{"formula": "Cu5Zn7Ga", "sg": "Imm2", "xc": "r2SCAN", "avg. Bader vol. (Cu) [Å³]": 12.8, "avg. Bader vol. (Zn) [Å³]": 14.0, "avg. Bader vol. (Ga) [Å³]": 15.8}
{"formula": "NaNiPaSe3", "sg": "Cmcm", "xc": "r2SCAN", "avg. Bader vol. (Na) [Å³]": 10.1, "avg. Bader vol. (Ni) [Å³]": 14.2, "avg. Bader vol. (Pa) [Å³]": 19.8, "avg. Bader vol. (Se) [Å³]": 31.7}
{"formula": "Ba4SrCa8", "sg": "R-3m", "xc": "r2SCAN", "avg. Bader vol. (Ba) [Å³]": 45.1, "avg. Bader vol. (Sr) [Å³]": 33.8, "avg. Bader vol. (Ca) [Å³]": 53.9}
{"formula": "Tl2Pt2O7 pyrochlore", "xc": "r2SCAN", "avg. Bader vol. (Tl) [Å³]": 15.3, "avg. Bader vol. (Pt) [Å³]": 12.6, "avg. Bader vol. (O) [Å³]": 10.9}
{"formula": "U3O6S2", "sg": "Amm2", "xc": "r2SCAN+U", "avg. Bader vol. (U) [Å³]": 15.5, "avg. Bader vol. (O) [Å³]": 15.1, "avg. Bader vol. (S) [Å³]": 27.8}
{"formula": "La2Ni2Ag", "sg": "P4/mbm", "xc": "r2SCAN", "avg. Bader vol. (La) [Å³]": 22.3, "avg. Bader vol. (Ni) [Å³]": 19.0, "avg. Bader vol. (Ag) [Å³]": 25.9}
{"formula": "RbPrNb2O7", "sg": "Imma", "xc": "r2SCAN", "avg. Bader vol. (Rb) [Å³]": 27.6, "avg. Bader vol. (Pr) [Å³]": 16.2, "avg. Bader vol. (Nb) [Å³]": 9.3, "avg. Bader vol. (O) [Å³]": 14.9}
{"formula": "Cs2TiCu2Po4", "sg": "C222", "xc": "r2SCAN+rVV10", "avg. Bader vol. (Cs) [Å³]": 37.8, "avg. Bader vol. (Ti) [Å³]": 12.9, "avg. Bader vol. (Cu) [Å³]": 18.1, "avg. Bader vol. (Po) [Å³]": 45.4}
{"formula": "K4CdPd3O8", "sg": "C2/m", "xc": "r2SCAN", "avg. Bader vol. (K) [Å³]": 17.4, "avg. Bader vol. (Cd) [Å³]": 15.7, "avg. Bader vol. (Pd) [Å³]": 13.4, "avg. Bader vol. (O) [Å³]": 12.3}
{"formula": "Zr2Cu3", "sg": "P4/nmm", "xc": "r2SCAN", "avg. Bader vol. (Zr) [Å³]": 15.9, "avg. Bader vol. (Cu) [Å³]": 16.0}
{"formula": "ScMnC2", "sg": "P63/mmc", "xc": "r2SCAN", "avg. Bader vol. (Sc) [Å³]": 9.6, "avg. Bader vol. (Mn) [Å³]": 9.9, "avg. Bader vol. (C) [Å³]": 11.5}
{"formula": "C16H20NiO10", "sg": "P-1", "xc": "r2SCAN+rVV10", "avg. Bader vol. (Ni) [Å³]": 8.8, "avg. Bader vol. (H) [Å³]": 4.4, "avg. Bader vol. (C) [Å³]": 9.2, "avg. Bader vol. (O) [Å³]": 15.0}
{"formula": "La2Sc2Pt2O", "sg": "I4/mmm", "xc": "r2SCAN", "avg. Bader vol. (La) [Å³]": 23.2, "avg. Bader vol. (Sc) [Å³]": 10.5, "avg. Bader vol. (Pt) [Å³]": 33.0, "avg. Bader vol. (O) [Å³]": 12.3}
{"formula": "ZrCuAl", "sg": "Imma", "xc": "r2SCAN", "avg. Bader vol. (Zr) [Å³]": 16.3, "avg. Bader vol. (Cu) [Å³]": 18.3, "avg. Bader vol. (Al) [Å³]": 14.1}
{"formula": "Ti3NbPd", "sg": "C2/m", "xc": "r2SCAN", "avg. Bader vol. (Ti) [Å³]": 13.2, "avg. Bader vol. (Nb) [Å³]": 21.6, "avg. Bader vol. (Pd) [Å³]": 21.7}
{"formula": "ordered Ga0.375Al0.625", "sg": "Fmmm", "xc": "r2SCAN", "avg. Bader vol. (Ga) [Å³]": 19.3, "avg. Bader vol. (Al) [Å³]": 14.6}
{"formula": "TlBr2", "sg": "Pnna", "xc": "r2SCAN+rVV10", "avg. Bader vol. (Tl) [Å³]": 27.5, "avg. Bader vol. (Br) [Å³]": 38.7}
{"formula": "K2NpHfO6", "sg": "Fm-3m", "xc": "r2SCAN+U", "avg. Bader vol. (K) [Å³]": 17.0, "avg. Bader vol. (Np) [Å³]": 13.8, "avg. Bader vol. (Hf) [Å³]": 10.0, "avg. Bader vol. (O) [Å³]": 14.3}
{"formula": "La6Ag3Al", "sg": "P21/m", "xc": "r2SCAN", "avg. Bader vol. (La) [Å³]": 27.5, "avg. Bader vol. (Ag) [Å³]": 32.1, "avg. Bader vol. (Al) [Å³]": 34.3}
{"formula": "ScHfRhCu", "sg": "F-43m", "xc": "r2SCAN", "avg. Bader vol. (Sc) [Å³]": 10.4, "avg. Bader vol. (Hf) [Å³]": 14.6, "avg. Bader vol. (Rh) [Å³]": 24.7, "avg. Bader vol. (Cu) [Å³]": 17.9}
{"formula": "Sc2ZrS", "sg": "R3m", "xc": "r2SCAN", "avg. Bader vol. (Sc) [Å³]": 13.8, "avg. Bader vol. (Zr) [Å³]": 33.8, "avg. Bader vol. (S) [Å³]": 23.1}
{"formula": "ordered Cs0.5Rb0.5BCl4", "sg": "P-3", "xc": "r2SCAN+rVV10", "avg. Bader vol. (Cs) [Å³]": 38.0, "avg. Bader vol. (Rb) [Å³]": 29.4, "avg. Bader vol. (B) [Å³]": 2.5, "avg. Bader vol. (Cl) [Å³]": 31.5}
{"formula": "Pd4InBi", "sg": "C2/m", "xc": "r2SCAN", "avg. Bader vol. (Pd) [Å³]": 17.5, "avg. Bader vol. (In) [Å³]": 15.3, "avg. Bader vol. (Bi) [Å³]": 20.7}
{"formula": "Ba3Au4Si4", "sg": "C2/m", "xc": "r2SCAN", "avg. Bader vol. (Ba) [Å³]": 25.9, "avg. Bader vol. (Au) [Å³]": 27.0, "avg. Bader vol. (Si) [Å³]": 20.7}